When the hcp Ru(0001) / 3 atomic planes of Ta-terminated WC-type TaN(0001) / hcp Ru(0001) junction (films in order from the bottom, supercell of 16/13/16 surface cells, strained ≤ 1.4% to match, close-packed rows of each film at 14° then 14° to those of the film below) is calculated with RPBE (remark: the same calculation in r2SCAN missed its lab check; an idealized interface; a layer is distorted or partly rebuilt; a lower structure may exist), the interface work of adhesion, TaN/top Ru is 4.99 J/m2.

When the coincidence interface of Rh(111) with two sheets of graphene (13:16 interface supercell, layers twisted by 13.9°, graphene lattice strained -1.6% and -1.6%) is calculated with RPBE+D4 (remark: the same calculation in r2SCAN missed its lab check; an idealized interface; its dispersion energy is unsure), the interfacial work of adhesion is 1.00 J/m2.

When the Rh2Si-terminated MnP-type RhSi(101) / 7 atomic planes of Ta-terminated rock-salt TaN(111) / Rh2Si-terminated MnP-type RhSi(101) junction (listed from the bottom up, matched at 4:12:4 surface cells, strained by up to 3.1%, each crystal's close-packed rows turned from the last one's by 11° then 11°, the two leads aligned) is calculated with r²SCAN (remark: this method missed its lab check; an idealized interface; a layer is distorted or partly rebuilt), the Wad between TaN and the overlying RhSi is 4.54 J/m2.

When the coincidence interface of Si-terminated NiSi2(111) with Si-terminated 3C-SiC(111) (matched at 9:13 surface cells, rotated by 13.9°, SiC strained by 2.9% and 2.9%) is calculated with PBEsol (remark: the same calculation in r2SCAN missed its lab check; an idealized interface; its electronic or magnetic state is unsure), the interfacial work of adhesion is 2.91 J/m2 and the work of separation for cleavage at the interface, each surface retaining its interfacial atoms is 2.91 J/m2.